First-principles data

* CrO3 in Ama2, N substituting for O (site 2 of 3), 16.7% N: r²SCAN+rVV10 unit-cell parameter a 5.756 Å, unit cell dimension b 8.288 Å, c-axis lattice parameter 4.577 Å, ⟨dNN⟩ at the dopant site 1.618 Å, relative change in volume per atom -0.615 %